According to PBEsol, Ta3WTi2C6 (P-3m1) (uniaxially strained by -1% along [11-20]) has a N(E) within ~0.4 eV of E_F of 0.323 states/eV per atom, a total energy per atom referenced to zero strain of 1.633 meV per atom and an applied uniaxial stress (σ > 0 for tension) of -5.167 GPa.
At the r2SCAN level, Ti3Nb2V2N7 (R3m) (+2.25% (0001) biaxial strain) (remark: doubtful) shows a total energy per atom referenced to zero strain of 12.35 meV per atom.
At the PBEsol level, URuGa5 (P4/mmm) shows a V/N of 17.5 A^3/atom.
At the PET-OMAD-S (machine-learned potential) level, NbPtGa (P-62m) shows a polycrystalline shear modulus in the Voigt-Reuss-Hill approximation of 55.78 GPa, a Young's modulus (Voigt–Reuss–Hill average) of 152.4 GPa, an elastic tensor component C11 of 283.1 GPa, an elastic tensor component C12 of 167.5 GPa, an elastic tensor component C13 of 171.7 GPa and an elastic tensor component C33 of 184.7 GPa.
According to r²SCAN+D3(BJ), NaTaI6 (C2/m) (-2% (010) biaxial strain) has a total energy per atom referenced to zero strain of 3.535 meV per atom and a mean in-plane stress (negative in compression) of -0.753 GPa.
According to vdW-DF-C09, MoCr3Al2C2 (P3m1) (under biaxial strain of +1% in the (10-10) plane, other dimensions fixed) has a N(E) within ~0.2 eV of E_F of 0.787 states/eV per atom.
According to r²SCAN+D3(BJ), In3Al3N2As4 (P3m1) has a N(E) within ~0.4 eV of E_F of 0.077 states/eV per atom.
At the HSE06 level, perovskite rubidium calcium hydride shows an electron effective mass of 0.48 m0.
At the PBEsol level, CsLaSn2O6 (P4/mmm) (uniaxially strained by -1% along [001]) shows a calculated smallest direct gap of 1.488 eV.
According to sX-LDA, RhMnNi2Se8 (C2/m) (remark: not the ground state) has a largest atomic spin magnetic moment of 4.353 μB.
At the HSE06 level, BaSrSbBr (R3m) shows a V/N of 40.2 A^3/atom.
At the PBEsol level, CaRh2Sn7 (I4/mmm) shows a frequency of the lowest Γ-point optical mode (negative values denote imaginary frequencies) of 43.54 cm⁻¹.